[r²SCAN+rVV10//rev-vdW-DF2] dissociation of Al(acac)* into Al* and acac* on Mo(111), acac: acetylacetonate (remark: the same calculation in rev-vdW-DF2 missed its lab check; DFT didn't follow the whole path): energy barrier for the surface reaction from the adsorbed initial state = 0.95 eV
[rev-vdW-DF2] elementary step CH3NCH* → CH2NCH* + H* on the Ru/Si-terminated (110) surface of RuSi in the CsCl structure type (remark: this method missed its lab check): energy barrier for the surface reaction from the adsorbed initial state = 1.23 eV
[optB88-vdW//rev-vdW-DF2] the reaction CH3CCH* → CH3CC* + H* on Si-terminated TaSi2(10-12) (remark: the same calculation in rev-vdW-DF2 missed its lab check; the surface itself rearranges): energy barrier for the surface reaction from the adsorbed initial state = 1.01 eV, transition-state energy referenced to the vapour-phase reactant = -1.45 eV
[r²SCAN+rVV10//rev-vdW-DF2] reaction Ru(C2H5)Cp(CO)2* → Ru(C2H4)Cp(CO)2* + H* on Ru(0001) precovered with 10.1 O per nm², 1.59 nm² cell (remark: the same calculation in rev-vdW-DF2 missed its lab check on clean surfaces' barriers): energy barrier for the surface reaction from the adsorbed initial state = 1.07 eV
[RPBE//rev-vdW-DF2] splitting of adsorbed Al(N(CH3)2)2F into surface-bound Al(N(CH3)2)2 and one fluorine adatom on the aluminum-terminated (100) face of RuAl: energy barrier for the surface reaction from the adsorbed initial state = 1.07 eV, transition-state energy referenced to the vapour-phase reactant = -0.86 eV
[r²SCAN+rVV10//rev-vdW-DF2] CH3CH2CH2CH* → CH3CH2CH2C* + H* on Ir(111) (remark: the same calculation in rev-vdW-DF2 missed its lab check; the saddle is mainly another motion than the bond's breaking): energy barrier for the surface reaction from the adsorbed initial state = 0.13 eV
[RPBE//rev-vdW-DF2] elementary step *SiCl2N(C(CH3)(NCH(CH3)2))(CH(CH3)2) → *iPr-amd + *SiCl2 on CoSi2(110) (Co/Si-terminated), iPr-amd: N,N'-diisopropylacetamidinate: energy barrier for the surface reaction from the adsorbed initial state = 0.28 eV
[rev-vdW-DF2] reaction Rh(acac)* → Rh* + acac* on Rh(111), acac: acetylacetonate (remark: this method missed its lab check; the saddle has no imaginary mode on a rigid slab): energy barrier for the surface reaction from the adsorbed initial state = 0.55 eV
[optB88-vdW//rev-vdW-DF2] the reaction Sc(Me-amd)* → Sc* + Me-amd* on Sc/Si-terminated ScSi(010) (axes c < a < b), Me-amd: N,N'-dimethylacetamidinate (remark: the same calculation in rev-vdW-DF2 missed its lab check; the program warned about an electronic state): energy barrier for the surface reaction from the adsorbed initial state = 1.35 eV
[RPBE//rev-vdW-DF2] elementary step *Al(CH3CH(CH2)CH3)(acac) → *Al(CH3CH(CH2)CH3) + *acac on the Al/Ir termination of IrAl(110), acac: acetylacetonate (remark: the saddle has no imaginary mode on a rigid slab; the surface itself rearranges): energy barrier for the surface reaction from the adsorbed initial state = 1.25 eV
[r²SCAN+rVV10//rev-vdW-DF2] TaNBr4* → TaNBr3* + Br* on the N-terminated ε-TaN(10-11) surface (remark: the same calculation in rev-vdW-DF2 missed its lab check): energy barrier for the surface reaction from the adsorbed initial state = 0.17 eV
[r²SCAN+rVV10//rev-vdW-DF2] reaction SiF2(a) → SiF(a) + F(a) on δ-Ni2Si(100), Ni termination, b < a < c axis convention (remark: the same calculation in rev-vdW-DF2 missed its lab check): energy barrier for the surface reaction from the adsorbed initial state = 0.96 eV, transition-state energy referenced to the vapour-phase reactant = -1.78 eV
[RPBE//rev-vdW-DF2] the reaction CH3C(CH)CH3* → CH3C(C)CH3* + H* on Mo/N-terminated β-Mo2N(001): energy barrier for the surface reaction from the adsorbed initial state = 0.21 eV
[RPBE//rev-vdW-DF2] CH2OH* → CH2* + OH* on Co/Si-terminated CoSi(100): energy barrier for the surface reaction from the adsorbed initial state = 0.18 eV
[optB88-vdW//rev-vdW-DF2] the reaction HCHO* → CH2* + O* on Si-terminated PtSi(011) (axes b < a < c) (remark: the same calculation in rev-vdW-DF2 missed its lab check): energy barrier for the surface reaction from the adsorbed initial state = 1.06 eV, transition-state energy referenced to the vapour-phase reactant = -0.96 eV
[r²SCAN+rVV10//rev-vdW-DF2] SiI3CH2CHCH2* → CH2CHCH2* + SiI3* on Si-terminated IrSi(011) (b < a < c) (remark: the same calculation in rev-vdW-DF2 missed its lab check): energy barrier for the surface reaction from the adsorbed initial state = 1.03 eV, transition-state energy referenced to the vapour-phase reactant = -0.93 eV
[optB88-vdW//rev-vdW-DF2] AlH(CH3)2* → AlH(CH3)* + CH3* on Al/Rh-terminated RhAl(110) (remark: the same calculation in rev-vdW-DF2 missed its lab check; a bond is so stretched that an adsorbate may be little more than its pieces; only an estimate, as no saddle converged): energy barrier for the surface reaction from the adsorbed initial state = 0.29 eV
[rev-vdW-DF2] the reaction CH2CH2OH* → CH2CHOH* + H* on Co(0001) (remark: this method missed its lab check): energy barrier for the surface reaction from the adsorbed initial state = 0.36 eV
[rev-vdW-DF2] CH3* → CH2* + H* step on the Si-terminated RhSi(011) slab (MnP prototype, axes b < a < c) (remark: this method missed its lab check): energy barrier for the surface reaction from the adsorbed initial state = 1.26 eV
[r²SCAN+rVV10//rev-vdW-DF2] reaction W((CH3)3CN)* → W(CH3C(CH2)(CH3)N)* + H* on Si-terminated tetragonal WSi2(112) (remark: the same calculation in rev-vdW-DF2 missed its lab check): energy barrier for the surface reaction from the adsorbed initial state = 1.93 eV
[r²SCAN+rVV10//rev-vdW-DF2] elementary step CH3N(CH3)CH2CN(CH2)CH3* → CH3N(CH3)CH2CN(CH)CH3* + H* at the Al/Co-terminated (110) surface of CoAl (remark: the same calculation in rev-vdW-DF2 missed its lab check; the slab's lower magnetic state isn't used): energy barrier for the surface reaction from the adsorbed initial state = 0.45 eV
[RPBE//rev-vdW-DF2] bond scission in CH3CHCH2* yielding CH3CHCH* + H* on hexagonal MoSi2(10-11) terminated by Si atoms: energy barrier for the surface reaction from the adsorbed initial state = 1.00 eV, transition-state energy referenced to the vapour-phase reactant = 0.30 eV
[optB88-vdW//rev-vdW-DF2] the reaction CH3C(CH3)NCCH2* → CH3C(CH2)NCCH2* + H* on Si-terminated NiSi2(111) (remark: the same calculation in rev-vdW-DF2 missed its lab check): energy barrier for the surface reaction from the adsorbed initial state = 0.78 eV
[r²SCAN+rVV10//rev-vdW-DF2] CH3C(C)NC(CH3)NC(CH2)CH2* → CH3C(N)NC(CH2)CH2* + CH3CC* on Cu(111) (remark: the same calculation in rev-vdW-DF2 missed its lab check): energy barrier for the surface reaction from the adsorbed initial state = 0.93 eV
[r²SCAN+rVV10//rev-vdW-DF2] reaction CO* → C* + O* on Si-terminated C49-TiSi2(021) (axes a < c < b) (remark: the same calculation in rev-vdW-DF2 missed its lab check): energy barrier for the surface reaction from the adsorbed initial state = 0.86 eV, transition-state energy referenced to the vapour-phase reactant = -0.28 eV
[RPBE//rev-vdW-DF2] CCCC* → 2 C2* on Si-terminated Mo3Si(110): energy barrier for the surface reaction from the adsorbed initial state = 1.07 eV
[rev-vdW-DF2] elementary step Al(C2H5)Br* → AlBr* + C2H5* on Al-terminated γ-phase TiAl(110) (remark: this method missed its lab check): energy barrier for the surface reaction from the adsorbed initial state = 0.38 eV